Calculated properties

With r2SCAN+rVV10, we obtain for an I atom (bonded to 3 Mo of the surface; one of 4 alike) of reacted SiI4 (split into Si (on Mo) and 4 × I (on Mo)) on Mo(110) (clean surface) (coverage 0.89 per nm²) (remark: other products may be lower) a distance from I to the nearest surface Mo atom of 2.79 Å, a maximum bond length r_max(I–Mo_surf) of 2.94 Å and a height along the surface normal, measured from the adsorbate-free slab's topmost heavy atom of 2.3 Å.